Relaxed structures from a DFT study of Mn substituting for Ni at the Σ5 (210)[001] symmetric tilt grain boundary in CsCl-type NiAl

They can include metastable forms and reference structures, such as a clean host or a free molecule. Learned potentials proposed many of the starting structures, and made any amorphous part.

A periodic cell (Al88MnNi87, net moment 3.6 μB), relaxed in r2SCAN with the first 24 atoms held:
176
Lattice="5.7275 6.4036 0 -5.7275 6.4036 0 0 0 28.8485" pbc="T T T"
Al -2.148 4.396 0.746
Al 0.716 4.396 0.746
Al 3.58 4.396 0.746
Al 0.716 10.8 0.746
Ni -3.58 6.177 1.605
Ni -0.716 6.177 1.605
Ni 2.148 6.177 1.605
Ni 5.012 6.177 1.605
Al 0.716 1.721 1.888
Al -2.148 8.125 1.888
Al 0.716 8.125 1.888
Al 3.58 8.125 1.888
Ni -2.148 4.043 27.233
Ni 0.716 4.044 27.233
Ni 3.58 4.043 27.233
Ni 0.716 10.447 27.233
Al -0.716 2.226 28.099
Al -3.58 8.63 28.099
Al -0.716 8.63 28.099
Al 2.148 8.63 28.099
Ni -5.012 6.721 28.502
Ni -2.148 6.721 28.502
Ni 0.716 6.721 28.502
Ni 3.58 6.721 28.502
Ni -0.716 3.615 2.634
Ni 2.148 3.615 2.635
Ni -0.715 10.018 2.635
Ni 2.148 10.019 2.634
Al -2.148 5.541 3.384
Al 0.716 5.54 3.385
Al 3.58 5.54 3.385
Al 0.716 11.944 3.385
Ni -0.717 1.117 3.919
Ni -3.581 7.521 3.919
Ni -0.715 7.521 3.919
Ni 2.148 7.52 3.919
Al -2.148 2.994 4.573
Al 0.713 2.994 4.573
Al -2.148 9.397 4.572
Al 0.718 9.397 4.572
Ni -3.579 4.894 5.257
Ni -0.718 4.894 5.257
Ni 2.146 4.89 5.257
Ni -0.715 11.293 5.257
Al -5.014 6.834 5.864
Al -2.149 6.836 5.863
Al 0.716 6.833 5.864
Al 3.579 6.831 5.865
Ni -0.72 2.334 6.479
Ni -3.583 8.74 6.476
Ni -0.714 8.74 6.476
Ni 2.15 8.737 6.479
Al -2.149 4.27 7.162
Al 0.709 4.27 7.16
Al 3.578 4.269 7.159
Al 0.72 10.673 7.161
Ni -3.58 6.213 7.797
Ni -0.719 6.213 7.797
Ni 2.145 6.203 7.8
Ni 5.012 6.203 7.8
Al 0.71 1.724 8.421
Al -2.15 8.133 8.415
Al 0.719 8.128 8.421
Al 3.578 8.122 8.427
Ni -0.726 3.659 9.078
Ni 2.138 3.665 9.068
Ni -0.711 10.069 9.068
Ni 2.154 10.062 9.078
Al -2.15 5.567 9.724
Al 0.706 5.565 9.725
Al 3.578 5.566 9.723
Al 0.721 11.968 9.725
Ni -3.579 7.487 10.347
Ni -0.722 7.487 10.347
Ni -0.713 1.065 10.368
Ni 2.14 7.469 10.367
Al 0.706 3.009 10.945
Al -2.15 9.425 10.932
Al 0.721 9.412 10.946
Al -2.15 2.99 10.965
Ni -3.569 4.886 11.668
Ni -0.732 4.886 11.668
Ni 2.143 4.904 11.665
Ni -0.716 11.308 11.666
Al -4.986 6.835 12.291
Al -2.15 6.844 12.288
Al 0.685 6.835 12.29
Al 3.577 6.835 12.301
Ni -0.702 2.34 12.803
Ni 2.128 8.743 12.803
Ni -3.573 8.785 12.752
Ni -0.729 8.785 12.753
Al 0.709 4.18 13.633
Al 0.718 10.584 13.634
Al -2.15 4.14 13.656
Al 3.577 4.189 13.688
Ni -3.553 6.057 14.076
Ni -0.746 6.057 14.077
Ni 2.118 6.103 14.062
Ni 5.036 6.103 14.062
Al -3.618 8.4 15.079
Al -0.684 8.4 15.079
Al -0.728 2.008 15.175
Al 2.153 8.412 15.175
Ni -4.986 6.645 16.025
Ni 0.685 6.645 16.026
Ni 3.576 6.62 16.008
Ni -2.151 6.697 16.053
Al 2.093 4.716 16.249
Al -0.667 11.12 16.249
Al -3.564 4.684 16.311
Al -0.738 4.684 16.311
Ni -2.152 2.778 17.065
Ni 0.74 2.78 17.056
Mn -2.151 9.182 17.054
Ni 0.683 9.184 17.056
Al -0.724 0.839 17.808
Al 2.15 7.243 17.809
Al -3.619 7.208 17.862
Al -0.682 7.207 17.863
Ni 3.577 5.217 18.31
Ni 0.73 5.252 18.34
Ni 0.697 11.656 18.34
Ni -2.151 5.261 18.357
Al -0.72 3.383 19.009
Al 2.146 9.786 19.01
Al 2.111 3.377 19.072
Al -0.685 9.781 19.073
Ni 0.684 1.469 19.723
Ni -2.15 7.885 19.702
Ni 0.743 7.873 19.723
Ni 3.577 7.877 19.691
Al -3.586 5.939 20.312
Al -0.715 5.939 20.312
Al 2.154 5.933 20.3
Al 5.001 5.933 20.301
Ni -2.149 4.039 20.924
Ni 0.699 4.038 20.942
Ni 3.577 4.029 20.947
Ni 0.729 10.442 20.942
Al -0.729 2.105 21.614
Al -3.588 8.505 21.616
Al -0.711 8.505 21.616
Al 2.158 8.509 21.615
Ni -5.021 6.568 22.247
Ni -2.149 6.581 22.241
Ni 0.723 6.568 22.247
Ni 3.578 6.562 22.242
Al -3.576 4.658 22.872
Al -0.722 4.658 22.872
Al 2.144 4.651 22.873
Al -0.715 11.055 22.873
Ni -2.148 2.721 23.536
Ni 0.709 2.718 23.528
Ni -2.149 9.12 23.531
Ni 0.721 9.122 23.528
Al -0.719 0.817 24.171
Al -3.583 7.223 24.169
Al -0.714 7.223 24.169
Al 2.15 7.221 24.171
Ni -2.148 5.317 24.803
Ni 0.715 5.314 24.803
Ni 3.579 5.31 24.801
Ni 0.716 11.718 24.803
Al -0.716 3.387 25.403
Al 2.146 3.385 25.401
Al -0.715 9.788 25.401
Al 2.147 9.79 25.403
Ni 0.715 1.5 26.107
Ni -2.148 7.903 26.106
Ni 0.716 7.904 26.108
Ni 3.58 7.904 26.11
Al -3.58 5.964 26.733
Al -0.716 5.964 26.733
Al 2.148 5.963 26.732
Al 5.011 5.963 26.732

A periodic cell (Al88MnNi87, net moment 4.3 μB), relaxed in r2SCAN with the first 24 atoms held:
176
Lattice="5.7275 6.4036 0 -5.7275 6.4036 0 0 0 28.8485" pbc="T T T"
Al -2.148 4.396 0.746
Al 0.716 4.396 0.746
Al 3.58 4.396 0.746
Al 0.716 10.8 0.746
Ni -3.58 6.177 1.605
Ni -0.716 6.177 1.605
Ni 2.148 6.177 1.605
Ni 5.012 6.177 1.605
Al 0.716 1.721 1.888
Al -2.148 8.125 1.888
Al 0.716 8.125 1.888
Al 3.58 8.125 1.888
Ni -2.148 4.043 27.233
Ni 0.716 4.044 27.233
Ni 3.58 4.043 27.233
Ni 0.716 10.447 27.233
Al -0.716 2.226 28.099
Al -3.58 8.63 28.099
Al -0.716 8.63 28.099
Al 2.148 8.63 28.099
Ni -5.012 6.721 28.502
Ni -2.148 6.721 28.502
Ni 0.716 6.721 28.502
Ni 3.58 6.721 28.502
Ni -0.716 3.611 2.633
Ni 2.148 3.612 2.634
Ni -0.716 10.016 2.633
Ni 2.149 10.016 2.634
Al -2.147 5.533 3.383
Al 0.715 5.533 3.384
Al 3.579 5.533 3.384
Al 0.717 11.937 3.384
Ni -0.716 1.106 3.92
Ni -3.578 7.511 3.918
Ni -0.716 7.512 3.92
Ni 2.145 7.511 3.918
Al -2.149 2.98 4.568
Al 0.716 2.98 4.568
Al -2.148 9.387 4.567
Al 0.715 9.387 4.567
Ni -3.577 4.875 5.256
Ni -0.717 4.872 5.256
Ni 2.144 4.875 5.256
Ni -0.716 11.282 5.257
Al -5.009 6.814 5.86
Al -2.146 6.813 5.861
Al 0.712 6.813 5.861
Al 3.576 6.814 5.86
Ni -0.717 2.312 6.468
Ni -3.576 8.718 6.467
Ni -0.717 8.722 6.47
Ni 2.143 8.718 6.466
Al -2.15 4.239 7.161
Al 0.715 4.239 7.161
Al 3.576 4.245 7.157
Al 0.717 10.649 7.157
Ni -3.573 6.174 7.793
Ni -0.718 6.168 7.797
Ni 2.137 6.174 7.793
Ni 5.01 6.178 7.788
Al 0.721 1.696 8.404
Al -2.14 8.098 8.408
Al 0.704 8.098 8.408
Al 3.571 8.099 8.404
Ni -0.718 3.619 9.075
Ni 2.15 3.624 9.079
Ni -0.718 10.03 9.065
Ni 2.14 10.028 9.079
Al -2.148 5.523 9.729
Al 0.711 5.523 9.729
Al 3.576 5.526 9.709
Al 0.715 11.929 9.709
Ni -0.719 1.055 10.309
Ni -3.554 7.462 10.317
Ni 2.117 7.462 10.317
Ni -0.719 7.438 10.361
Al -2.144 2.97 10.96
Al 0.706 2.97 10.96
Al -2.144 9.369 10.962
Al 0.707 9.369 10.962
Ni -3.589 4.839 11.675
Ni 2.151 4.839 11.676
Ni -0.719 4.851 11.69
Ni -0.719 11.265 11.694
Al -4.975 6.808 12.159
Al 3.537 6.808 12.16
Al -2.161 6.786 12.299
Al 0.722 6.786 12.298
Ni -0.719 2.283 12.839
Ni -3.606 8.704 12.801
Ni -0.72 8.692 12.803
Ni 2.168 8.704 12.801
Al 3.562 4.075 13.658
Al -2.158 4.171 13.666
Al 0.72 4.17 13.667
Al 0.727 10.477 13.657
Ni -3.68 6.065 14.059
Ni -0.718 6.073 14.088
Ni 2.24 6.066 14.059
Mn 5.01 6.224 14.133
Al -3.61 8.394 15.172
Al -0.72 8.378 15.182
Al 2.169 8.394 15.172
Al -0.72 2.154 15.261
Ni -2.198 6.615 16.017
Ni 0.759 6.615 16.018
Ni -5.052 6.643 16.069
Ni 3.612 6.642 16.067
Al -3.61 4.675 16.308
Al -0.72 4.712 16.342
Al 2.169 4.675 16.308
Al -0.72 11.043 16.379
Ni -2.175 2.806 17.106
Ni 0.734 2.806 17.107
Ni -2.16 9.165 17.07
Ni 0.718 9.165 17.07
Al -0.72 7.244 17.798
Al -3.578 7.266 17.839
Al 2.139 7.266 17.839
Al -0.72 0.883 17.86
Ni -2.167 5.285 18.355
Ni 0.729 5.285 18.355
Ni 3.578 5.291 18.368
Ni 0.711 11.695 18.368
Al -0.719 3.423 19.025
Al 2.16 3.412 19.027
Al -0.719 9.806 19.011
Al 2.129 9.815 19.027
Ni 0.719 1.524 19.71
Ni -2.138 7.908 19.698
Ni 0.7 7.908 19.698
Ni 3.57 7.927 19.711
Al -3.583 5.975 20.312
Al -0.718 5.967 20.302
Al 2.146 5.974 20.312
Al 5.009 5.978 20.313
Ni -2.155 4.067 20.926
Ni 0.719 4.067 20.926
Ni 3.585 4.07 20.926
Ni 0.707 10.474 20.926
Al -0.718 2.136 21.611
Al -3.574 8.537 21.609
Al -0.718 8.535 21.609
Al 2.138 8.537 21.609
Ni -5.012 6.602 22.245
Ni -2.147 6.594 22.243
Ni 0.712 6.594 22.243
Ni 3.577 6.602 22.245
Al -3.583 4.678 22.868
Al -0.717 4.675 22.867
Al 2.148 4.678 22.868
Al -0.717 11.084 22.87
Ni -2.152 2.74 23.524
Ni 0.718 2.74 23.523
Ni -2.147 9.145 23.525
Ni 0.713 9.145 23.525
Al -0.717 0.838 24.169
Al -3.579 7.24 24.169
Al -0.717 7.239 24.169
Al 2.145 7.24 24.169
Ni -2.149 5.325 24.802
Ni 0.715 5.325 24.802
Ni 3.579 5.328 24.803
Ni 0.715 11.731 24.803
Al -0.716 3.395 25.398
Al 2.148 3.396 25.399
Al -0.716 9.8 25.4
Al 2.147 9.799 25.399
Ni 0.716 1.507 26.109
Ni -2.147 7.911 26.109
Ni 0.715 7.911 26.109
Ni 3.579 7.911 26.109
Al -3.579 5.968 26.732
Al -0.716 5.968 26.731
Al 2.147 5.968 26.732
Al 5.012 5.968 26.732

A periodic cell (Al88MnNi87, net moment 4 μB), relaxed in r2SCAN with the first 24 atoms held:
176
Lattice="5.7275 6.4036 0 -5.7275 6.4036 0 0 0 28.8485" pbc="T T T"
Al -2.148 4.396 0.746
Al 0.716 4.396 0.746
Al 3.58 4.396 0.746
Al 0.716 10.8 0.746
Ni -3.58 6.177 1.605
Ni -0.716 6.177 1.605
Ni 2.148 6.177 1.605
Ni 5.012 6.177 1.605
Al 0.716 1.721 1.888
Al -2.148 8.125 1.888
Al 0.716 8.125 1.888
Al 3.58 8.125 1.888
Ni -2.148 4.043 27.233
Ni 0.716 4.044 27.233
Ni 3.58 4.043 27.233
Ni 0.716 10.447 27.233
Al -0.716 2.226 28.099
Al -3.58 8.63 28.099
Al -0.716 8.63 28.099
Al 2.148 8.63 28.099
Ni -5.012 6.721 28.502
Ni -2.148 6.721 28.502
Ni 0.716 6.721 28.502
Ni 3.58 6.721 28.502
Ni -0.716 3.613 2.636
Ni 2.147 3.614 2.638
Ni -0.716 10.017 2.638
Ni 2.149 10.018 2.638
Al -2.147 5.538 3.385
Al 0.715 5.537 3.385
Al 3.578 5.537 3.385
Al 0.717 11.94 3.385
Ni -0.717 1.11 3.92
Ni -3.579 7.517 3.92
Ni -0.716 7.52 3.922
Ni 2.146 7.518 3.92
Al -2.146 2.986 4.575
Al 0.713 2.986 4.575
Al -2.151 9.392 4.575
Al 0.718 9.392 4.575
Ni -3.575 4.883 5.258
Ni -0.717 4.884 5.258
Ni 2.142 4.883 5.258
Ni -0.717 11.287 5.255
Al -5.011 6.824 5.862
Al -2.145 6.827 5.864
Al 0.711 6.827 5.864
Al 3.576 6.824 5.862
Ni -0.717 2.318 6.486
Ni -3.586 8.727 6.482
Ni -0.717 8.738 6.485
Ni 2.151 8.727 6.482
Al -2.141 4.255 7.166
Al 0.706 4.255 7.166
Al 3.575 4.257 7.158
Al 0.717 10.661 7.158
Ni -3.573 6.194 7.787
Ni -0.718 6.193 7.803
Ni 2.137 6.194 7.788
Ni 5.01 6.194 7.783
Al 0.707 1.708 8.435
Al -2.151 8.109 8.421
Al 0.715 8.109 8.422
Al 3.584 8.111 8.435
Ni -0.719 3.64 9.104
Ni 2.135 3.643 9.064
Ni 2.155 10.046 9.064
Ni -0.719 10.063 9.087
Al -2.158 5.548 9.739
Al 0.721 5.548 9.739
Al 3.557 5.565 9.692
Al 0.733 11.969 9.692
Ni -0.719 1.042 10.414
Ni -0.719 7.445 10.36
Ni -3.592 7.46 10.374
Ni 2.155 7.459 10.375
Al -2.174 9.354 10.92
Al 0.735 9.353 10.92
Al -2.164 3.011 10.978
Al 0.726 3.011 10.977
Ni -3.655 4.901 11.704
Ni -0.719 4.894 11.68
Ni 2.217 4.902 11.704
Mn -0.719 11.303 11.781
Al -2.141 6.838 12.308
Al 0.702 6.838 12.308
Al -4.961 6.938 12.37
Al 3.524 6.938 12.371
Ni -0.719 2.395 12.813
Ni -3.522 8.805 12.819
Ni -0.72 8.821 12.796
Ni 2.083 8.805 12.818
Al -2.147 4.17 13.677
Al 0.709 4.17 13.677
Al 3.539 4.148 13.862
Al 0.751 10.55 13.862
Ni -3.55 6.075 14.098
Ni -0.719 6.075 14.082
Ni 2.112 6.075 14.098
Ni 5.011 6.069 14.064
Al -0.719 1.988 15.178
Al -3.595 8.384 15.179
Al -0.719 8.371 15.164
Al 2.157 8.384 15.18
Ni -5.013 6.6 16.034
Ni -2.143 6.609 16.049
Ni 0.704 6.609 16.049
Ni 3.576 6.599 16.033
Al -0.719 4.657 16.324
Al -3.566 4.668 16.352
Al 2.127 4.668 16.353
Al -0.719 11.08 16.37
Ni -2.149 2.765 17.076
Ni 0.709 2.765 17.076
Ni -2.151 9.18 17.051
Ni 0.711 9.18 17.051
Al -0.719 0.843 17.818
Al -3.579 7.252 17.821
Al -0.719 7.258 17.828
Al 2.142 7.252 17.821
Ni -2.143 5.275 18.367
Ni 0.706 5.275 18.367
Ni 3.57 5.277 18.369
Ni 0.721 11.681 18.369
Al -0.719 3.392 19.013
Al 2.147 3.394 19.009
Al -0.718 9.8 19.007
Al 2.144 9.797 19.009
Ni 0.717 1.497 19.694
Ni -2.148 7.902 19.704
Ni 0.712 7.902 19.704
Ni 3.574 7.9 19.694
Al -3.579 5.962 20.309
Al -0.718 5.962 20.311
Al 2.143 5.962 20.309
Al 5.01 5.962 20.307
Ni -2.149 4.054 20.918
Ni 0.714 4.054 20.918
Ni 3.578 4.056 20.916
Ni 0.715 10.459 20.916
Al -0.717 2.122 21.602
Al -3.582 8.527 21.604
Al -0.717 8.528 21.606
Al 2.147 8.527 21.604
Ni -5.013 6.59 22.241
Ni -2.149 6.59 22.245
Ni 0.715 6.59 22.245
Ni 3.578 6.59 22.241
Al -3.581 4.669 22.863
Al -0.717 4.669 22.863
Al 2.147 4.67 22.863
Al -0.717 11.074 22.862
Ni -2.148 2.735 23.52
Ni 0.714 2.735 23.519
Ni -2.149 9.139 23.521
Ni 0.716 9.139 23.521
Al -0.716 0.831 24.166
Al -3.581 7.235 24.167
Al -0.716 7.236 24.168
Al 2.148 7.236 24.167
Ni -2.148 5.323 24.798
Ni 0.716 5.323 24.798
Ni 3.58 5.321 24.799
Ni 0.715 11.725 24.799
Al -0.716 3.393 25.397
Al 2.147 3.393 25.397
Al -0.716 9.796 25.398
Al 2.148 9.796 25.397
Ni 0.715 1.505 26.108
Ni -2.148 7.909 26.108
Ni 0.716 7.909 26.108
Ni 3.58 7.909 26.108
Al -3.58 5.966 26.73
Al -0.716 5.967 26.73
Al 2.148 5.967 26.73
Al 5.012 5.966 26.73

A periodic cell (Al88MnNi87, net moment 4.1 μB), relaxed in r2SCAN with the first 24 atoms held:
176
Lattice="5.7275 6.4036 0 -5.7275 6.4036 0 0 0 28.8485" pbc="T T T"
Al -2.148 4.396 0.746
Al 0.716 4.396 0.746
Al 3.58 4.396 0.746
Al 0.716 10.8 0.746
Ni -3.58 6.177 1.605
Ni -0.716 6.177 1.605
Ni 2.148 6.177 1.605
Ni 5.012 6.177 1.605
Al 0.716 1.721 1.888
Al -2.148 8.125 1.888
Al 0.716 8.125 1.888
Al 3.58 8.125 1.888
Ni -2.148 4.043 27.233
Ni 0.716 4.044 27.233
Ni 3.58 4.043 27.233
Ni 0.716 10.447 27.233
Al -0.716 2.226 28.099
Al -3.58 8.63 28.099
Al -0.716 8.63 28.099
Al 2.148 8.63 28.099
Ni -5.012 6.721 28.502
Ni -2.148 6.721 28.502
Ni 0.716 6.721 28.502
Ni 3.58 6.721 28.502
Ni -0.715 3.614 2.636
Ni 2.148 3.615 2.636
Ni -0.716 10.018 2.636
Ni 2.148 10.018 2.636
Al -2.148 5.539 3.386
Al 0.716 5.54 3.386
Al 3.58 5.539 3.386
Al 0.716 11.943 3.386
Ni -0.716 1.116 3.92
Ni -3.579 7.519 3.921
Ni -0.717 7.52 3.92
Ni 2.147 7.52 3.92
Al -2.148 2.992 4.574
Al 0.716 2.992 4.574
Al -2.148 9.396 4.575
Al 0.715 9.396 4.574
Ni -3.58 4.889 5.261
Ni -0.717 4.889 5.261
Ni 2.147 4.89 5.26
Ni -0.716 11.294 5.26
Al -5.011 6.831 5.867
Al -2.149 6.831 5.868
Al 0.714 6.832 5.867
Al 3.579 6.832 5.864
Ni -0.716 2.334 6.479
Ni -3.58 8.737 6.481
Ni -0.717 8.737 6.481
Ni 2.146 8.737 6.48
Al -2.149 4.267 7.166
Al 0.716 4.266 7.166
Al 3.578 4.266 7.166
Al 0.714 10.67 7.166
Ni -3.582 6.203 7.805
Ni -0.717 6.203 7.804
Ni 2.147 6.205 7.798
Ni 5.009 6.205 7.798
Al 0.715 1.721 8.425
Al -2.15 8.123 8.426
Al 0.713 8.124 8.425
Al 3.578 8.129 8.419
Ni -0.716 3.658 9.084
Ni 2.146 3.656 9.084
Ni -0.719 10.06 9.083
Ni 2.144 10.061 9.083
Al -2.15 5.56 9.731
Al 0.719 5.564 9.725
Al 3.577 5.562 9.727
Al 0.708 11.967 9.725
Ni -0.732 1.083 10.354
Ni -3.583 7.471 10.364
Ni -0.718 7.471 10.363
Ni 2.158 7.487 10.354
Al -2.151 3.013 10.966
Al 0.711 2.999 10.961
Al -2.151 9.401 10.959
Al 0.715 9.403 10.961
Ni -3.594 4.894 11.671
Ni -0.707 4.894 11.671
Ni 2.151 4.891 11.669
Ni -0.725 11.294 11.669
Al -5.042 6.841 12.268
Al -2.151 6.818 12.303
Al 0.74 6.842 12.268
Al 3.577 6.831 12.308
Ni -0.733 2.362 12.811
Ni -3.583 8.739 12.789
Ni -0.719 8.739 12.788
Ni 2.159 8.767 12.81
Al 0.724 4.153 13.643
Al 3.577 4.174 13.649
Al 0.702 10.557 13.643
Al -2.151 4.196 13.689
Ni -3.644 6.087 14.054
Ni -0.657 6.086 14.054
Ni 2.131 6.068 14.081
Ni 5.023 6.069 14.081
Al -3.657 8.495 15.144
Al -0.646 8.495 15.144
Al -0.732 1.966 15.173
Al 2.157 8.37 15.173
Mn -2.151 6.572 15.869
Ni -4.969 6.611 16.044
Ni 0.667 6.612 16.043
Ni 3.576 6.602 16.033
Al -3.645 4.574 16.328
Al -0.658 4.574 16.328
Al 2.149 4.672 16.332
Al -0.725 11.076 16.332
Ni -2.152 9.132 17.039
Ni -2.153 2.743 17.078
Ni 0.725 2.742 17.089
Ni 0.697 9.146 17.088
Al -0.717 0.829 17.821
Al 2.141 7.232 17.821
Al -3.599 7.248 17.863
Al -0.703 7.248 17.863
Ni -2.151 5.262 18.294
Ni 0.707 5.256 18.355
Ni 3.577 5.264 18.354
Ni 0.719 11.659 18.356
Al -0.725 3.386 19.017
Al 2.151 3.391 19.013
Al -0.725 9.795 19.013
Al 2.15 9.789 19.017
Ni 0.705 1.5 19.712
Ni -2.151 7.899 19.709
Ni 0.721 7.903 19.712
Ni 3.577 7.891 19.699
Al -3.577 5.949 20.302
Al -0.723 5.949 20.302
Al 2.144 5.951 20.304
Al 5.011 5.951 20.304
Ni -2.15 4.046 20.928
Ni 0.709 4.049 20.92
Ni 3.578 4.048 20.92
Ni 0.719 10.453 20.92
Al -0.721 2.115 21.611
Al -3.583 8.521 21.608
Al -0.717 8.521 21.608
Al 2.149 8.518 21.611
Ni -5.012 6.58 22.241
Ni -2.149 6.579 22.241
Ni 0.714 6.58 22.241
Ni 3.578 6.578 22.241
Al -3.582 4.663 22.866
Al -0.716 4.663 22.866
Al 2.145 4.662 22.863
Al -0.717 11.065 22.863
Ni -2.149 2.728 23.526
Ni 0.714 2.727 23.525
Ni -2.149 9.132 23.522
Ni 0.716 9.131 23.526
Al -0.717 0.825 24.167
Al -3.58 7.229 24.166
Al -0.717 7.229 24.167
Al 2.147 7.228 24.167
Ni -2.148 5.318 24.799
Ni 0.716 5.318 24.8
Ni 3.579 5.317 24.799
Ni 0.715 11.721 24.799
Al -0.716 3.389 25.4
Al 2.147 3.389 25.399
Al -0.716 9.793 25.399
Al 2.147 9.793 25.4
Ni 0.716 1.502 26.108
Ni -2.148 7.906 26.107
Ni 0.716 7.906 26.108
Ni 3.58 7.907 26.106
Al -3.58 5.965 26.73
Al -0.716 5.965 26.73
Al 2.148 5.965 26.73
Al 5.011 5.965 26.73

A periodic cell (Al88MnNi87, net moment 3.5 μB), relaxed in r2SCAN with the first 24 atoms held:
176
Lattice="5.7275 6.4036 0 -5.7275 6.4036 0 0 0 28.8485" pbc="T T T"
Al -2.148 4.396 0.746
Al 0.716 4.396 0.746
Al 3.58 4.396 0.746
Al 0.716 10.8 0.746
Ni -3.58 6.177 1.605
Ni -0.716 6.177 1.605
Ni 2.148 6.177 1.605
Ni 5.012 6.177 1.605
Al 0.716 1.721 1.888
Al -2.148 8.125 1.888
Al 0.716 8.125 1.888
Al 3.58 8.125 1.888
Ni -2.148 4.043 27.233
Ni 0.716 4.044 27.233
Ni 3.58 4.043 27.233
Ni 0.716 10.447 27.233
Al -0.716 2.226 28.099
Al -3.58 8.63 28.099
Al -0.716 8.63 28.099
Al 2.148 8.63 28.099
Ni -5.012 6.721 28.502
Ni -2.148 6.721 28.502
Ni 0.716 6.721 28.502
Ni 3.58 6.721 28.502
Ni -0.715 3.61 2.633
Ni 2.147 3.611 2.633
Ni -0.716 10.014 2.634
Ni 2.149 10.015 2.633
Al -2.147 5.531 3.382
Al 0.715 5.531 3.382
Al 3.579 5.53 3.382
Al 0.716 11.934 3.381
Ni -0.716 1.104 3.918
Ni -3.582 7.508 3.92
Ni -0.716 7.508 3.921
Ni 2.149 7.508 3.919
Al -2.146 2.978 4.567
Al 0.713 2.978 4.567
Al -2.15 9.38 4.566
Al 0.717 9.381 4.566
Ni -0.717 11.272 5.25
Ni -3.578 4.871 5.251
Ni -0.716 4.874 5.256
Ni 2.145 4.87 5.251
Al -5.015 6.807 5.859
Al -2.151 6.808 5.859
Al 0.718 6.808 5.859
Al 3.581 6.807 5.86
Ni -0.717 2.306 6.471
Ni -3.585 8.71 6.469
Ni -0.717 8.709 6.463
Ni 2.151 8.71 6.469
Al 3.576 4.236 7.148
Al 0.717 10.64 7.148
Al -2.146 4.236 7.154
Al 0.711 4.235 7.154
Ni -3.587 6.166 7.79
Ni -0.717 6.17 7.79
Ni 2.152 6.165 7.79
Ni 5.01 6.163 7.795
Al 0.709 1.683 8.414
Al -2.151 8.083 8.404
Al 0.716 8.082 8.404
Al 3.583 8.087 8.414
Ni -0.718 10.018 9.037
Ni -0.718 3.612 9.076
Ni 2.143 3.615 9.053
Ni 2.148 10.019 9.052
Al -2.158 5.51 9.709
Al 0.721 5.51 9.709
Al 3.588 5.52 9.726
Al 0.704 11.924 9.726
Ni -3.592 7.438 10.333
Ni -0.719 7.429 10.35
Ni 2.155 7.437 10.334
Ni -0.718 1.036 10.364
Al -2.153 9.368 10.905
Al 0.717 9.369 10.903
Al -2.162 2.959 10.963
Al 0.725 2.959 10.964
Ni -0.72 4.828 11.65
Ni -3.62 4.832 11.675
Ni 2.183 4.832 11.675
Ni -0.717 11.227 11.719
Al -2.192 6.716 12.214
Al 0.755 6.714 12.214
Al -5.01 6.81 12.296
Al 3.573 6.81 12.296
Ni -0.719 2.329 12.806
Ni -3.518 8.73 12.802
Ni 2.079 8.73 12.802
Mn -0.716 8.663 12.906
Al -2.14 4.162 13.662
Al 0.703 4.162 13.662
Al 3.538 4.232 13.736
Al 0.753 10.636 13.737
Ni -0.719 6.144 14.05
Ni -3.529 6.114 14.078
Ni 2.093 6.114 14.078
Ni 5.009 6.113 14.086
Al -0.719 2.006 15.174
Al -3.555 8.429 15.178
Al 2.116 8.429 15.178
Al -0.72 8.476 15.342
Ni -4.994 6.632 16.025
Ni 0.695 6.642 16.049
Ni 3.556 6.631 16.024
Ni -2.133 6.643 16.05
Al -3.565 4.694 16.328
Al -0.719 4.683 16.303
Al 2.127 4.694 16.328
Al -0.719 11.114 16.367
Ni -2.147 2.789 17.064
Ni 0.707 2.789 17.064
Ni -2.181 9.222 17.132
Ni 0.741 9.222 17.133
Al -0.719 0.857 17.808
Al -3.581 7.272 17.825
Al 2.143 7.272 17.824
Al -0.719 7.283 17.852
Ni -2.136 5.293 18.358
Ni 0.7 5.293 18.358
Ni 3.56 5.297 18.369
Ni 0.731 11.701 18.369
Al -0.719 3.41 19.011
Al 2.125 3.42 19.032
Al -0.719 9.833 19.036
Al 2.166 9.824 19.032
Ni 0.706 1.507 19.695
Ni -2.157 7.934 19.707
Ni 0.721 7.934 19.707
Ni 3.584 7.91 19.695
Al -3.574 5.981 20.31
Al -0.718 5.985 20.31
Al 2.138 5.981 20.31
Al 5.009 5.974 20.308
Ni -2.139 4.074 20.929
Ni 0.704 4.074 20.929
Ni 3.569 4.077 20.932
Ni 0.723 10.48 20.932
Al -0.718 2.134 21.607
Al -3.588 8.542 21.609
Al -0.717 8.547 21.61
Al 2.153 8.542 21.608
Ni -5.013 6.598 22.244
Ni -2.149 6.609 22.242
Ni 0.714 6.609 22.243
Ni 3.578 6.598 22.244
Al -3.576 4.683 22.869
Al -0.717 4.685 22.871
Al 2.142 4.683 22.869
Al -0.717 11.085 22.869
Ni -2.146 2.743 23.524
Ni 0.713 2.743 23.524
Ni -2.151 9.149 23.523
Ni 0.718 9.149 23.523
Al -0.716 0.838 24.169
Al -3.581 7.243 24.169
Al -0.717 7.246 24.169
Al 2.148 7.244 24.169
Ni -2.148 5.331 24.804
Ni 0.715 5.332 24.804
Ni 3.579 5.328 24.803
Ni 0.716 11.731 24.802
Al -0.716 3.399 25.399
Al 2.147 3.398 25.399
Al -0.716 9.801 25.399
Al 2.149 9.801 25.399
Ni 0.715 1.509 26.108
Ni -2.149 7.912 26.109
Ni 0.716 7.912 26.109
Ni 3.58 7.912 26.109
Al -3.58 5.969 26.732
Al -0.716 5.969 26.732
Al 2.148 5.969 26.732
Al 5.012 5.968 26.731
